Task: estimate the r2SCAN meta-GGA result for AgFeF5 [C2/c].
Answer: volume 14.2 Å³ per atom

Task: estimate the r2SCAN meta-GGA result for NiSnSb2 [P-1].
Answer: volume 23.9 Å³ per atom